## monoclinic aluminium oxide [#9]
r2SCAN meta-GGA results
volumetric mass density: 2.68 g/cm³
energy relative to competing phases: 197 meV per atom
cohesion energy: 6.25 eV/atom
experiment: Al2O3 (hexagonal, R-3c): cohesive energy = 6.342 eV per atom (0 K); Al2O3 (phase not stated): density = 4 g/cm³ (fiber)